DFT results

Calculations on HfIn2I4Br2 (space group C2/m) with r2SCAN+rVV10 yield a magnitude of e²qQ/h at the Hf site of 1262 MHz, a frequency of the uppermost Hf NQR line of 270 MHz, an EFG V_zz (I) of 14.4 ×10²¹ V/m², an iodine electric field gradient (EFG) asymmetry parameter of 0.93, a magnitude of e²qQ/h at the I site of 240 MHz and a frequency of the uppermost I NQR line of 64.2 MHz.

With r2SCAN meta-GGA, we obtain for CaZnGe2 (space group P21/m) a magnitude of e²qQ/h at the Zn site of 9.99 MHz and a frequency of the uppermost Zn NQR line of 2.80 MHz.

Calculations on NaCaBr3 (space group R-3) with r2SCAN+rVV10 yield a magnitude of e²qQ/h at the Ca site of 0.179 MHz, a frequency of the uppermost Ca NQR line of 0.038 MHz, an EFG V_zz (Br) of -6.60 ×10²¹ V/m², a bromine electric field gradient (EFG) asymmetry parameter of 0.21, a magnitude of e²qQ/h at the Br site of 49.3 MHz and a frequency of the uppermost Br NQR line of 24.8 MHz.

With r2SCAN+rVV10, we obtain for CaRbIBr2 (space group P4mm) a magnitude of e²qQ/h at the Ca site of 1.54 MHz, a frequency of the uppermost Ca NQR line of 0.329 MHz, an EFG V_zz (I) of 11.1 ×10²¹ V/m², an iodine electric field gradient (EFG) asymmetry parameter of 0.00, a magnitude of e²qQ/h at the I site of 185 MHz and a frequency of the uppermost I NQR line of 55.6 MHz.

With r2SCAN meta-GGA, we obtain for V2SrO6 (space group C2/m) a magnitude of e²qQ/h at the V site of 5.36 MHz and a frequency of the uppermost V NQR line of 1.14 MHz.

Calculations on CsRbGeCl4 (space group I4mm) with r2SCAN+rVV10 yield a magnitude of e²qQ/h at the Rb site of 6.89 MHz, a frequency of the uppermost Rb NQR line of 3.44 MHz, an EFG V_zz (Ge) of -0.71 ×10²¹ V/m², a germanium electric field gradient (EFG) asymmetry parameter of 0.00, a magnitude of e²qQ/h at the Ge site of 3.34 MHz and a frequency of the uppermost Ge NQR line of 0.557 MHz.

Calculations on Sr2ZnAs2 (space group P-6m2) with r2SCAN+rVV10 yield a magnitude of e²qQ/h at the Zn site of 24.9 MHz and a frequency of the uppermost Zn NQR line of 7.46 MHz.

Calculations on Tc2RbCsO8 (space group R-3m) with r2SCAN meta-GGA yield a magnitude of e²qQ/h at the Rb site of 24.8 MHz, a frequency of the uppermost Rb NQR line of 12.4 MHz, an EFG V_zz (Tc) of -0.38 ×10²¹ V/m², a technetium electric field gradient (EFG) asymmetry parameter of 0.00, a magnitude of e²qQ/h at the Tc site of 1.20 MHz and a frequency of the uppermost Tc NQR line of 0.199 MHz.